DFT results

* LiAg2Ge (#225), (110) facet, 6.8 Å film: PBEsol average DOS within approximately ±0.2 eV of the Fermi level 0.351 states/eV per atom
* WMoIrCoCu4 (#38): LDA (remark: doubtful: it includes the strain energy of another functional's geometry) E_mix (ref. WMoIrCo5 and WMoIrCu5, both Amm2) 37.33 meV/atom